Formula	Symmetry	System	Theory	Result
PdPb4	Ccce, No. 68	-	PBEsol	a-axis length 6.705 Å; b-axis length 12.18 Å; unit-cell edge length c 6.563 Å; crystal density 11.59 g/cm^3; mean distance to the closest neighbouring atom 2.860 Å; min. internuclear distance 2.860 Å
TaAs2	C2/m, No. 12	Nb_Ta defect, 8.33% Nb doping	PBEsol	a-axis length 9.338 Å; b-axis length 3.376 Å; unit-cell edge length c 7.754 Å; ⟨d⟩ from the doped site to its 11 NNs 2.840 Å; atomic volume change ΔΩ/Ω_0 0.005 %
ordered AgIn0.5Ga0.5O2	P2/m, No. 10	-	PBEsol	a-axis length 5.450 Å; b-axis length 3.130 Å; unit-cell edge length c 6.483 Å
Sn2BiNbO6	R3	-	r²SCAN+rVV10	a-axis length 5.551 Å; unit-cell edge length c 19.71 Å; crystal density 6.017 g/cm^3; mean distance to the closest neighbouring atom 2.063 Å; average interlayer spacing 6.572 Å